First-principles data

Formula, Symmetry, System, Method, Remark, "E_seg per Mn atom (bulk → relaxed cleavage surface, negative values weaken cohesion) [eV]", Relative change in relaxed work of separation with respect to the pure crystal [%]
Cu, "Fm-3m, #225", "(111) cleavage through a layer of substitutional Mn on Cu sites, 1 Mn per 3 primitive in-plane unit cells (planar density 6.03 × 10¹⁴ cm⁻²), electrically neutral cell, fracture plane between layers initially 2.06 Å apart", r²SCAN+rVV10 on r²SCAN geometries, the same calculation in r2SCAN missed its lab check, -0.13, -3.5